First-principles data

r²SCAN gives OsTa on an a-HfO$_2$ substrate (remark: a learned potential made the glass) a work function of the parted electrode of 4.11 eV and a unrelaxed work of separation of 3.41 J/m². r²SCAN predicts that Zn3Sn on amorphous HfSiO4 (remark: a learned potential made the glass) has a work function of the parted electrode of 4.22 eV and a unrelaxed work of separation of 0.310 J/m². r²SCAN predicts that AuBi on an a-ZrO$_2$ substrate (remark: a learned potential made the glass) has a work function of the parted electrode of 4.08 eV and a unrelaxed work of separation of 0.183 J/m². r²SCAN gives BeSi$_3$ on an a-ZrO$_2$ substrate (remark: a learned potential made the glass) a work function of the parted electrode of 4.27 eV and a unrelaxed work of separation of 3.06 J/m². r²SCAN gives Au$_3$Ca on an a-ZrO$_2$ substrate (remark: a learned potential made the glass) a work function of the parted electrode of 2.91 eV and a unrelaxed work of separation of 1.68 J/m². r²SCAN predicts that HfPb on an a-ZrO$_2$ substrate (remark: a learned potential made the glass) has a work function of the parted electrode of 3.75 eV and a unrelaxed work of separation of 1.84 J/m². r²SCAN gives HfSb on an a-Al$_2$O$_3$ substrate (remark: a learned potential made the glass) a work function of the parted electrode of 4.03 eV and a unrelaxed work of separation of 1.08 J/m². r²SCAN predicts that Lu$_3$Tc on an a-ZrO$_2$ substrate (remark: a learned potential made the glass) has a work function of the parted electrode of 3.20 eV and a unrelaxed work of separation of 4.47 J/m².